{"compound": "aqueous species Ag(C3H2O4)(OH)²⁻", "system": "linear, singlet, ligand bound by 1 carboxyl O; ligand, in any protonation state: malonate", "method": "ωB97M-V/SMD//B3LYP-D4 with no outer waters", "IAO partial charge of Ag [e]": 0.64, "IAO charge on the malonate ligand [e]": -1.83, "IAO partial charge of the OH ligand [e]": -0.81, "most positive H atomic charge (IAO) [e]": 0.365}